Calculated properties

Sr6Sb2AsBr3 [C2/m] | r2SCAN+D3(BJ) (remark: doubtful: it includes the strain energy of another functional's geometry) | mixing enthalpy with respect to R-3m Sr2SbBr and R-3m Sr2AsBr 3.932 meV per atom